First-principles data

Sc6Ni8Pt8Si7 (Fm-3m) / r²SCAN / atomic volume: 14.1 A^3/atom
Li₃WO₄(OH) (No. 9) / r²SCAN / atomic volume: 9.0 A^3/atom
YTh3Cr8Al6C6 (Cm) / GGA-PBEsol / largest site-resolved magnetic moment: 0.63 Bohr magnetons / magnetisation μ0M: 0.00 T / absolute DOS spin polarization at EF: 1 %
RuTaO₅ (No. 14) / r2SCAN+rVV10 / atomic volume: 11.1 A^3/atom